Calculated properties

formula & theory & remark & result \\
\hline
ScAl3N4(010) [wurtzite (11-20)] contacted by PtSi(011) & r2SCAN+rVV10 with HSE06 band edges & this method failed a lab check: a barrier's change between two metals on one substrate & barrier height ΦBn 2.37 eV; barrier height ΦBp 2.67 eV \\
Mo2GaC(0001)/Ru(0001) junction & r2SCAN+rVV10 & - & work of separation (WoS) 5.69 J/m^2; minimum distance across the interface d_min 2.48 Å; work function of Mo2GaC minus that of Ru -0.434 eV \\
HfSe3(001) covered by SrIn2P2(0001) & r2SCAN+rVV10 with HSE06 band edges & - & hole barrier from SrIn2P2 into HfSe3 -0.292 eV; electron barrier from HfSe3 into SrIn2P2 -0.116 eV \\
Au(111)/trigonal Si3N4(10-10) junction & r2SCAN+rVV10 & this method failed a lab check: work of separation & work of separation (WoS) 1.41 J/m^2 \\
film of Cu(111) on WO3(−101) & r2SCAN+rVV10 with HSE06 band edges & - & barrier height ΦBn 0.0227 eV \\
CoAl(110)/ThOTe(001) junction & r2SCAN+rVV10 & - & minimum distance across the interface d_min 2.45 Å; potential step due to the interface dipole 0.347 eV \\
V2C(110)/LuRh2(110) junction & r2SCAN+rVV10 & - & work of separation (WoS) 5.15 J/m^2; minimum distance across the interface d_min 2.41 Å; work function of V2C minus that of LuRh2 -0.476 eV \\
hexagonal GaN(10-10)/SiC(111)B (F-43m) junction & r2SCAN+rVV10 & - & minimum distance across the interface d_min 1.61 Å \\